ordered NiGe0.5Si0.5 in Pmm2, orthorhombic, [100] axis strained uniaxially by +1%; r²SCAN; volume 12 Å³/atom